First-principles data

Task: estimate the hybrid DFT (HSE06) result for the oxygen vacancy with an added fluorine atom near the interface of SiO₂ deposited on GaN(11̄00) (0.7 Å into the amorphous SiO2 from interface 1) (remark: one site in one model; one charge is only metastable; this method missed its lab check).
Answer: E_t − E_v (+1/0), GaN 3.55 eV, E_t − E_v (+1/-1), GaN 3.43 eV and E_t − E_v (0/-1), GaN 3.32 eV

Task: estimate the HISS result for the S_N substitutional at a three-Ga-backed N dangling-bond site near a Si₃N₄/polar-face GaN interface (1.0 Å into the GaN from interface 2, the N face, (000-1), of GaN against Si3N4) (remark: one site in one model; a metastable level in HSE06; the carrier is trapped on other atoms nearby; the same calculation in HSE06 missed its lab check).
Answer: E_t − E_v (+1/0), GaN 1.25 eV

Task: estimate the HISS result for the C_Ga substitutional defect near the Al₂O₃/GaN(0001) interface (1.3 Å into the GaN from interface 1, the Ga face, (0001), of GaN against Al2O3) (remark: one site in one model; one charge is only metastable; the same calculation in HSE06 missed its lab check).
Answer: E_t − E_v (0/-1), GaN 4.20 eV

Q: What does hybrid DFT (HSE06) give for the oxygen vacancy with an added hydrogen atom near the interface of Al₂SiO₅ deposited on GaN(0001) (1.1 Å into the amorphous Al2SiO5 from interface 2, the N face, (000-1), of GaN against Al2SiO5) (remark: one site in one model; the passivant doesn't stay bonded at the defect; includes a wider rearrangement of the stack; its depth differs with its charge; this method missed its lab check)?
A: The E_t − E_v (+3/+1), GaN is 2.40 eV.